Simulation summary

[r²SCAN+rVV10 on rescaled r²SCAN geometries] OsAl [Pm-3m], interstitial F (F_{i}), under 1 bar of F2, if no compound forms (remark: not checked against measurements): log₁₀ solubility of F (F/host atomic ratio) at 100 °C = -18.8, log₁₀ solubility of F (F/host atomic ratio) at 400 °C = -12.0, log₁₀ solubility of F (F/host atomic ratio) at 800 °C = -8.8
[r²SCAN+rVV10 on rescaled r²SCAN geometries] CoAl [Pm-3m], interstitial F, under 1 bar of F2, if no compound forms (remark: not checked against measurements; run without spin, though r2SCAN would give the crystal moments): log₁₀ solubility of F (F/host atomic ratio) at 100 °C = -22.8, log₁₀ solubility of F (F/host atomic ratio) at 400 °C = -14.3, log₁₀ solubility of F (F/host atomic ratio) at 800 °C = -10.3